Computed values

According to HSE06 hybrid DFT, cobalt on the ruthenium site in tetragonal Ru2PtGa3 in P4/mmm (1/8 substitution) has a density of states within about 0.4 eV of the Fermi level of 0.228 states/eV per atom.
According to r2SCAN meta-GGA, hexagonal Li2Ba2PSb in P-6m2 has a mean electron effective mass of 0.41 electron masses.
According to r2SCAN meta-GGA, the (010) surface of ZnBi2O4 in C2/m (5.1 Å film) has an ionization potential of 5.13 eV.
At the r2SCAN meta-GGA level, a neutral Ga vacancy in Ga2Al3Sb5 in I-4m2 (30-atom cell, from the pure elements) shows a formation energy of 2.91 eV.
At the r2SCAN meta-GGA level, a neutral tin-on-silver antisite (site 4 of 7) in orthorhombic Ag14SnGe in Amm2 (32-atom host supercell) shows a mean outward shift of the defect site's first shell of neighbours of 0.041 Å and a largest shift of a host atom of 0.140 Å.
According to r2SCAN meta-GGA, rhombohedral Ta3Nb3PdPt in R3 has a density of 13.49 g/cm³, a mean distance to the nearest neighbour of 2.649 Å, a mean distance from Pt to its 12 nearest neighbours of 2.889 Å and a mean distance from Pd to its 12 nearest neighbours of 2.892 Å.
According to HSE06 hybrid DFT, monoclinic Mo2TiSe3Te3 in Cm has a density of states within about 0.4 eV of the Fermi level of 0.216 states/eV per atom.
At the GGA-PBEsol level, tetragonal Sr2CuO2ClI (100) in I4mm (5.9-Å-thick slab) shows a surface energy of 0.88 J/m².
At the GGA-PBEsol level, TaNbCrRu in P4mm shows a density of states within about 0.2 eV of the Fermi level of 0.434 states/eV per atom, a mean Fermi velocity of 3.681 10⁵ m/s, a shear modulus (Hill average) of 95.08 GPa, a Young's modulus (Hill average) of 253.4 GPa, an elastic constant C11 of 436.8 GPa and an elastic constant C12 of 159.0 GPa.
At the SCAN+rVV10 level, a neutral palladium-on-indium antisite in hexagonal Mg3Rh2PdIn3 in P-62m (27-atom host supercell) shows a density of states within about 0.4 eV of the Fermi level of 0.446 states/eV per atom.
According to HSE06 hybrid DFT, trigonal YCr2O6 in P-31m has a net magnetic moment of 0.33 μB per atom.
At the GGA-PBEsol level, niobium on the germanium site in ilmenite-type zinc metagermanate (12.5% Nb doping) shows a computed widest gap near the Fermi level of 2.418 eV and a computed gap between filled and empty levels of 0.000 eV.
According to DFT-LDA, a neutral vacancy on the tungsten sublattice in tetragonal V2W in I4/mmm (27-atom host supercell) has a density of states within about 0.4 eV of the Fermi level of 1.263 states/eV per atom.
According to r2SCAN meta-GGA, trigonal Mg2Pd3Sn (10-10) in P-3m1 (7.8-Å-thick slab) has a surface energy of 1.17 J/m².
According to HISS, orthorhombic YPd4Au3 in Pmma has a density of states within about 0.4 eV of the Fermi level of 0.224 states/eV per atom.
At the HSE06 hybrid DFT level, Sb substituting for Fe in L12 Fe3Pt in Pm-3m (1 in 24) (remark: doubtful: the cells may differ in a second way, such as a distortion that only some of them made, so their differences needn't come from the stated change) shows a substitution energy of -0.98 eV.
According to HSE06 hybrid DFT, rhombohedral Ta2VC2 (11-20) in R-3m (7.7-Å-thick slab) has a computed band gap of 0.00 eV.
According to GGA-PBEsol, orthorhombic SrSbO2Cl (100) in Cmcm (5.6-Å-thick slab) has an electron affinity of 4.00 eV.
At the HISS level, tetragonal Tl2MnSnTe4 in I-42m (remark: not the ground state) shows a computed band gap of 1.13 eV.
According to r2SCAN+SOC, the (100) surface of Y2Sb in P4/nmm (6.6 Å film) has a density of states within about 0.2 eV of the Fermi level of 1.089 states/eV per atom.
According to SevenNet-l3i5+D3(BJ) (machine-learned potential), monoclinic SnSSe in C2/m has a volume of 24.5 Å³ per atom.
According to HSE06 hybrid DFT, cobalt on the palladium site in trigonal TiPdTe4 in P-3m1 (1/4 substitution) has a density of states within about 0.4 eV of the Fermi level of 0.321 states/eV per atom.
At the HSE06+D3(BJ) level, monoclinic In8Te3Se3S2 in Pm shows a computed widest gap near the Fermi level of 1.140 eV and a computed gap between filled and empty levels of 1.140 eV.
At the HSE06 hybrid DFT level, Ba2AlSnAs in P21/m shows a computed band gap of 0.47 eV.